| crystal | symmetry | system | method | remark | result | measured |
|---|---|---|---|---|---|---|
| Ga$_{2}$AlBAs$_{4}$ | R3m | - | DFT-PBEsol | - | formation energy from the elements -0.12 eV atom⁻¹ | - |
| (110)-oriented NbRhAl$_{2}$ surface | P4/mmm | 6.2 Å film | DFT-r2SCAN | - | workfunction 4.43 eV | - |
| Ba8CaSe3Te6 | P31m | - | MS1 | doubtful: it includes the strain energy of another functional's geometry | formation energy from the elements -2.00 eV atom⁻¹ | - |
| Sc2In3N5 | R3m | (11-20) surface, 7.0 Å film | DFT (LDA) | - | conduction band minimum below the vacuum level 3.90 eV | - |
| ilmenite-type MgGeO$_{3}$ | - | cobalt at the magnesium position, 12.5% Co | MVS | - | net spin magnetic moment per cell 2.993 Bohr magnetons; highest spin magnetic moment among all atomic sites 2.715 Bohr magnetons | - |
| LiVN$_{2}$ | I$\bar{4}$2d | neutral lithium vacancy, 40-atom cell | DFT-HSE06 | - | calculated widest DOS gap near the Fermi level E$_{F}$ 1.879 eV; calculated energy gap between occupied and unoccupied states 0.000 eV; net spin magnetic moment per cell 1 Bohr magnetons; highest spin magnetic moment among all atomic sites 0.108 Bohr magnetons | - |
| BaLaNO | Pca2$_{1}$ | - | DFT-PBEsol | - | formation energy from the elements -1.94 eV atom⁻¹ | - |
| (001)-oriented Ag$_{2}$Se surface | Pnma | 13.8 Å film | DFT-HSE06 | - | conduction band minimum below the vacuum level 5.25 eV | - |
| Ti2FePdSb2 | I-42d | - | MACE-MPA-0 (machine-learned potential) | - | formation energy from the elements -0.57 eV atom⁻¹ | - |
| cotunnite HfO$_{2}$ | Pnma | nickel at the hafnium position, 1 in 8 | PBEsol+U | - | calculated widest DOS gap near the Fermi level E$_{F}$ 2.330 eV; calculated energy gap between occupied and unoccupied states 1.097 eV | undoped HfO2 (monoclinic, P21/c): band gap 5.7 eV |
| AuHf | P4/nmm | (001) surface, 18.8 Å film | DFT-r2SCAN | - | workfunction 4.11 eV | - |
| Cs$_{4}$Au$_{2}$AsP | Amm2 | - | PET-OMat-S+D3(BJ) (machine-learned potential) | - | polycrystalline transverse sound velocity 1.118 km/s; Debye temperature from elastic constants 113.9 K | - |